Calculated properties

MACE-MPA-0 (machine-learned potential) gives RhSnS (P21/c) a bulk elastic modulus of 119 GPa.
PET-OMAD-S (machine-learned potential) predicts that Y3ZrIr4 (P4/mmm) has a bulk elastic modulus of 145 GPa.
PET-OMat-S (machine-learned potential) gives TiNb4In (Amm2) a bulk elastic modulus of 141 GPa.
MACE-MPA-0 (machine-learned potential) gives Zr2SnPt (C2/m) (superlattice with a 2 + 2 repeat) a bulk elastic modulus of 122 GPa.
r²SCAN predicts that Li2MnBr2Cl2 (Pmm2) (superlattice with a 2 + 2 repeat) has a bulk elastic modulus of 24 GPa.
GFN1-xTB (tight binding) gives 3R-niobium diselenide (R3m) (remark: doubtful: it relaxed to a cell whose proportions differ from the given one's by over 8%) a bulk elastic modulus of 62 GPa. In experiments on NbSe2 (P63/mmc), the bulk modulus is 41 GPa.
PET-OMat-S (machine-learned potential) predicts that ZrTiTaVN2 (Pma2) (superlattice with a 2 + 2 repeat) has a bulk elastic modulus of 203 GPa.
PET-OMat-S (machine-learned potential) predicts that MgZnO2 (P4/mmm) (superlattice with a 1 + 1 repeat) has a bulk elastic modulus of 153 GPa.